DFT results

an O vacancy with added N near the interface of amorphous HfO2 on amorphous InGa3Zn2O8, 2.0 Å into the amorphous HfO2 from interface 1 by hybrid DFT (HSE06) (remark: one site in one model; includes a wider rearrangement of the stack; a lower structure may be missing; not checked against measurements) -> binding energy with respect to atomic N (positive = exothermic binding), q = +2 → +2 1.25 eV, detachment energy of nitrogen as a free atom when the Fermi level lies at the valence band edge of amorphous InGa3Zn2O8 7.69 eV, energy required to remove the N atom to a free atom, with the Fermi level at midgap of amorphous InGa3Zn2O8 4.82 eV, E_bind of N (isolated-atom reference, positive = stable against loss of the atom), EF at the amorphous InGa3Zn2O8 CBM 2.33 eV
V_O–N complex near the a-Al2O3/a-InGaZn4O7 interface, 0.7 Å into the amorphous Al2O3 from interface 1 by hybrid DFT (HSE06) (remark: one site in one model; includes a wider rearrangement of the stack; not checked against measurements) -> binding energy with respect to atomic N (positive = exothermic binding), q = +1 → +1 3.58 eV, binding energy with respect to atomic N (positive = exothermic binding), q = 0 → 0 5.62 eV
O vacancy with added N near the interface of SiO2 on Si0.5Ge0.5(001) strained to Si, 0.3 Å into the Si0.5Ge0.5 from interface 1 by hybrid DFT (HSE06) (remark: one site in one model; not checked against measurements) -> binding energy with respect to atomic N (positive = exothermic binding), q = 0 → 0 5.63 eV, E_bind(N) (relative to the isolated atom, εF at the VBM of Si0.5Ge0.5, positive if exothermic) 5.81 eV, Eb vs. free N atom (EF = Ev + Eg/2 in Si0.5Ge0.5, > 0 if bound) 6.18 eV, binding energy with respect to free atomic nitrogen for a Fermi level at the Si0.5Ge0.5 conduction-band edge (positive means favourable) 6.55 eV
V_O–N complex near the a-Al2O3/a-InGaZnO4 interface, 2.5 Å into the amorphous InGaZnO4 from interface 2 by hybrid DFT (HSE06) (remark: one site in one model; a nearby site is lower; a lower state of another sort isn't counted; a lower structure may be missing; includes a wider rearrangement of the stack; not checked against measurements) -> binding energy with respect to atomic N (positive = exothermic binding), q = +2 → +2 4.08 eV
V_O–N complex near the a-SiO2/a-InGaZnO4 interface, 1.3 Å into the amorphous InGaZnO4 from interface 1 by hybrid DFT (HSE06) (remark: one site in one model; a lower structure may be missing; includes a wider rearrangement of the stack; not checked against measurements) -> binding energy with respect to atomic N (positive = exothermic binding), q = +2 → +2 1.58 eV
V_O–N complex near the a-Al2O3/a-InGa3Zn2O8 interface, 4.9 Å into the amorphous InGa3Zn2O8 from interface 1 by DFT (r2SCAN) (remark: one site in one model; a lower structure may be missing; not checked against measurements) -> E_bind of N (isolated-atom reference, positive = stable against loss of the atom), EF at the amorphous InGa3Zn2O8 CBM 4.03 eV
an O vacancy with added N near the interface of amorphous Al2O3 on bixbyite In2O3(001), 5.2 Å into the amorphous Al2O3 from interface 1 by DFT (r2SCAN) (remark: one site in one model; a nearby site is lower; a lower state of another sort isn't counted; a lower structure may be missing; the passivant doesn't stay bonded at the defect; includes a wider rearrangement of the stack; not checked against measurements) -> Eb(N) (isolated-atom reference, EF = EV of bixbyite In2O3, positive if bound) 7.58 eV
V_O–N complex near the a-Al2O3/a-In3GaZn2O8 interface, 2.6 Å into the amorphous In3GaZn2O8 from interface 1 by HISS (remark: one site in one model; the defect moves or rebonds away from this site; a lower structure may be missing; includes a wider rearrangement of the stack; not checked against measurements) -> binding energy with respect to atomic N (positive = exothermic binding), q = +2 → +2 2.15 eV, detachment energy of nitrogen as a free atom when the Fermi level lies at the valence band edge of amorphous In3GaZn2O8 3.81 eV, energy required to remove the N atom to a free atom, with the Fermi level at midgap of amorphous In3GaZn2O8 2.22 eV
an O vacancy with added N near the interface of SiO2 on Si3N4, 0.2 Å into the amorphous Si3N4 from interface 1 by DFT (r2SCAN) (remark: one site in one model; the carrier is trapped on other atoms nearby; not checked against measurements) -> binding energy with respect to atomic N (positive = exothermic binding), q = -1 → -1 7.28 eV, E_bind of N (isolated-atom reference, positive = stable against loss of the atom), EF at the amorphous Si3N4 CBM 7.28 eV
O vacancy with added N near the interface of orthorhombic Hf0.5Zr0.5O2(100) on amorphous SiO2, 0.3 Å into the orthorhombic Hf0.5Zr0.5O2 from interface 1 by HISS (remark: one site in one model; includes a wider rearrangement of the stack; not checked against measurements) -> binding energy with respect to atomic N (positive = exothermic binding), q = +2 → +2 1.58 eV, binding energy with respect to atomic N (positive = exothermic binding), q = +1 → +1 4.24 eV
an O vacancy with added N near the interface of HfO2 on Si(001), 0.3 Å into the amorphous HfO2 from interface 1, the upper (001) face of Si against HfO2 by HISS (remark: one site in one model; the defect moves or rebonds away from this site; a nearby site is lower; not checked against measurements) -> binding energy relative to an isolated N atom with the Fermi level at the Si conduction band minimum (positive = bound) 7.22 eV
V_O–N complex near the a-Al2O3/a-SiO2 interface, 0.6 Å into the amorphous Al2O3 from interface 1 by DFT (r2SCAN) (remark: one site in one model; not checked against measurements) -> binding energy with respect to atomic N (positive = exothermic binding), q = 0 → 0 4.90 eV, energy required to remove the N atom to a free atom, with the Fermi level at midgap of amorphous Al2O3 4.90 eV
V_O–N complex near the a-HfO2/a-In3GaZn2O8 interface, 0.5 Å into the amorphous In3GaZn2O8 from interface 2 by DFT (r2SCAN) (remark: one site in one model; the defect moves or rebonds away from this site; a lower structure may be missing; not checked against measurements) -> energy required to remove the N atom to a free atom, with the Fermi level at midgap of amorphous In3GaZn2O8 1.70 eV, E_bind of N (isolated-atom reference, positive = stable against loss of the atom), EF at the amorphous In3GaZn2O8 CBM 2.29 eV
V_O–N complex near the a-HfO2/a-InGaZn4O7 interface, 1.0 Å into the amorphous HfO2 from interface 1 by HISS (remark: one site in one model; the defect moves or rebonds away from this site; a lower structure may be missing; includes a wider rearrangement of the stack; not checked against measurements) -> binding energy with respect to atomic N (positive = exothermic binding), q = +2 → +2 1.37 eV
O vacancy with added N near the interface of monoclinic HfO2(001) on amorphous SiO2, 0.2 Å into the monoclinic HfO2 from interface 1 by DFT (r2SCAN) (remark: one site in one model; includes a wider rearrangement of the stack; not checked against measurements) -> binding energy with respect to atomic N (positive = exothermic binding), q = +1 → +1 5.65 eV